First-principles data

Mn2PtGe (P4/mmm)
functional: r²SCAN
density of states within about 0.2 eV of the Fermi level: 0.515 states/eV per atom
mean Fermi velocity: 4.989 10⁵ m/s
spin polarisation near the Fermi level: 13.19 %
largest spin moment on one atom: 3.986 μB

Ca2OS (R-3m)
functional: DFT-LDA
bulk modulus: 88 GPa

CuFeSe2 (P-4m2)
functional: DFT-LDA
remark: not the ground state
density of states within about 0.2 eV of the Fermi level: 1.007 states/eV per atom
mean Fermi velocity: 1.937 10⁵ m/s
spin polarisation near the Fermi level: -33.37 %
largest spin moment on one atom: 2.799 μB

SrMgSe2 (R-3m), (0001)-plane biaxial strain: +1%
functional: GGA-PBEsol
volume: 25 Å³/atom

ordered Ba0.5Sr0.5GeO3 (Fm-3m)
functional: TPSS
remark: doubtful: the gap is so narrow that the bands may be crossed or inverted
calculated band gap: 0.0 eV

YWO4 (C2/c)
functional: r²SCAN
calculated band gap: 0.0 eV

Li3Sr3P2Sb (P-62m)
functional: vdW-DF2
formation energy: -1.1 eV/atom

Cu3P (P6_322)
functional: vdW-DF-C09
density of states within about 0.2 eV of the Fermi level: 0.409 states/eV per atom

BSi2P (I-42d), pressure: 4 GPa
functional: HSE
volume: 15 Å³/atom

AgInSnO4 (I-4)
functional: GGA-PBEsol
lowest optical phonon at the zone centre (negative if imaginary): 33.88 cm⁻¹

Mg4NiZn3 (P4/mmm)
functional: PBEsol+DMFT
largest lasting moment of a d shell in the paramagnet: 0.065 μB
largest instantaneous moment of a d shell: 0.865 μB
mass enhancement of the quasiparticles: 1.096

Cd2Fe3Si (R-3m), +2.4% biaxial strain in the (0001) plane
functional: vdW-DF-cx
remark: doubtful
energy relative to the unstrained cell: 12.74 meV/atom